Calculated properties

With PBE0, we obtain for GeSi3 (space group P3m1) (-2.4% biaxial strain in the (0001) plane) a calculated band gap of 1.54 eV.

With PBEsol, we obtain for C3Si5 (space group Amm2) a DOS near EF (about ±0.2 eV) of 0.237 states/eV per atom.